Simulation summary

Crystal	Symmetry	Case	Method	Result
AuMnSr2Te2F3	R-3m, No. 166	-	r²SCAN+rVV10	incompressibility 44 GPa
CdCu2GeTe3Se	Cm, No. 8	-	HSE06+D3	K_HSE06 60 GPa; elastic shear modulus μ at the HSE06 level 23 GPa; Young's modulus E from the HSE06 hybrid functional 62 GPa; average speed of sound 2.17 km s⁻¹; G_min 13.8 GPa
GaNi6Co	P-6m2, No. 187	-	PBEsol	incompressibility 220 GPa
InCu3O6	C2/m, No. 12	-	r2SCAN	formation energy from the elements -0.9 eV atom⁻¹
Fe2AlVO6	P1	-	r²SCAN+U	density 4.82 g/cm^3; E_hull (compound itself excluded from the hull) 44 meV per atom
ZnRh2O5	Imm2	-	r2SCAN	atomic volume 11 A^3/atom
ordered Sn0.25Ge0.25Si0.5	P2/m, No. 10	-	r2SCAN	atomic volume 24 A^3/atom
W3PtCaO12	R-3, No. 148	(0001)-oriented surface	r2SCAN	surface energy 0.5 J/m2